crystal  system  method  Zn-C distance (bond that the reaction forms) [Å]  Zn-C Mayer bond order (bond that the reaction forms)
precursor complex in the gas-phase ligand metathesis of Sn(C2H5)2(CH3)2 with Zn(C2H5)2 giving Sn(C2H5)3(CH3) and Zn(C2H5)(CH3)  singlet  ωB97X-D3(BJ)  3.07  0.05
product-side complex on the gas-phase ligand-exchange pathway from In(C2H5)(CH3)2 + Zn(C2H5)2 to In(C2H5)2(CH3) + Zn(C2H5)(CH3)  singlet  ωB97X-D3(BJ)  1.99  0.99